Computed values

| crystal | symmetry | case | functional | remark | result |
|---|---|---|---|---|---|
| a-InGaZnO<sub>4</sub> (low density, 5.53 g/cc) | - | Ga atom (bonded to 4 O; 3.47 Å from the defect) at an O vacancy (charge 0; the missing O was bonded to 4 In; nearest metals In at 2.0 Å, In at 2.1 Å, In at 2.5 Å, In at 2.5 Å and Ga at 3.5 Å) | LAK on r2SCAN geometries | such values missed their lab check; a learned potential made the glass | C_Q(⁷¹Ga) 12.9 MHz |
| hexagonal WC | P-6m2, no. 187 | cleavage along the (11-20) plane, WC-type, cleaved between atomic planes spaced 1.46 Å apart, both surfaces W/C-terminated | RPBE on rescaled r2SCAN geometries | not checked against measurements | ideal work of separation to form two surfaces relaxed with (1×1) periodicity 7.02 J/m^2; unrelaxed cleavage energy (total for both faces) 8.05 J/m^2; rigid-block cohesive strength estimated at the separation of maximum traction in r2SCAN 64.2 GPa |